r-boron nitride (R3m, #160), at 3 GPa
functional: BEEF-vdW
remark: doubtful
hole mass (harmonic mean over directions): 0.959 m_e

PN2Br5 (P1, #1)
functional: PET-MAD-S 1.6+D3(BJ) (machine-learned potential)
remark: doubtful: the cell isn't fully relaxed
shear modulus (Hill average): 3.27 GPa
Young's modulus (Hill average): 7.99 GPa
Poisson's ratio (Hill average): 0.223